Ag8 Sc1 Zn2, thin film exposing the (110) face, roughly 8 angstroms thick, using the ordered phase's crystallographic axes
functional: DFT (r2SCAN)
work function φ: 4.3 eV